PBEsol gives Ga randomly substituted for Ir in Ir (Fm-3m, #225) (12.0 defects per 100 lattice sites) a typical distance from Ga to the nearest Ga of 2.83 Å, a typical distance from Ga to the nearest Ir of 2.67 Å and a typical distance from Ir to the nearest Ir of 2.68 Å.
PBEsol predicts that randomly placed Ga atoms on Cu sites in Cu (Fm-3m) (2.9 per 100 lattice sites) has a typical distance from Ga to the nearest Ga of 3.96 Å, a typical distance from Ga to the nearest Cu of 2.52 Å and a typical distance from Cu to the nearest Cu of 2.51 Å.